DFT results

Compound; Case; Functional; Remark; Result
the reaction CHNC(CH3)NC* → CH3C(N)NC* + CH* on Al/Ru-terminated RuAl(110); -; harmonic transition-state theory on optB88-vdW//rev-vdW-DF2; the same calculation in rev-vdW-DF2 missed its lab check on barriers; "log10 of the forward rate constant in s⁻¹ (200 °C) 1.8; log10 of the forward rate constant in s⁻¹ (300 °C) 3.8; log10 of the forward rate constant in s⁻¹ (400 °C) 5.3; log10 of the backward rate constant in s⁻¹ (300 °C, per site at unit coverages) 0.6"
reaction Mo(C6H6)2* → Mo(cyclo[CCHCHCHCHCH])(C6H6)* + H* on Mo(321) precovered with 10.8 H per nm²; supercell area of 1.67 nm²; harmonic transition-state theory on rev-vdW-DF2; "this method missed its lab check on clean surfaces' barriers; an adsorbate's ring lies on the surface, and has nearly left its metal; may be too fast, as any rise to the separated fragments isn't counted"; "log10 of the forward rate constant in s⁻¹ (200 °C) 8.1; log10 of the forward rate constant in s⁻¹ (300 °C) 8.9; log10 of the forward rate constant in s⁻¹ (400 °C) 9.4"
reaction Ir(C2H4)2(acac)* → Ir(CH3C(O)CC(CH3)O)(C2H4)2* + H* on Ir(211) precovered with 7.7 CO per nm²; 1.82 nm² cell, acac: acetylacetonate; harmonic transition-state theory on rev-vdW-DF2; "this method missed its lab check on clean surfaces' barriers; may be too fast, as any rise to the separated fragments isn't counted"; "log10 of the forward rate constant in s⁻¹ (200 °C) 7.0; log10 of the forward rate constant in s⁻¹ (300 °C) 8.0; log10 of the forward rate constant in s⁻¹ (400 °C) 8.8; log10 of the reaction probability per collision from the gas (300 °C, if the layer doesn't block it) -4.7"
reaction Ru(dmpd)* → Ru* + dmpd* on Ru(10-15) precovered with 13.3 O per nm²; 1.35 nm² cell, dmpd: 2,4-dimethylpentadienyl; harmonic transition-state theory on rev-vdW-DF2; "this method missed its lab check on clean surfaces' barriers; the surface itself rearranges; the layer rearranges into a higher form than its reference, and a lower one may exist; the search may have missed a lower arrangement of the layer; only an estimate, as no saddle converged"; "log10 of the forward rate constant in s⁻¹ (200 °C) -21.0; log10 of the forward rate constant in s⁻¹ (300 °C) -15.0; log10 of the forward rate constant in s⁻¹ (400 °C) -10.8"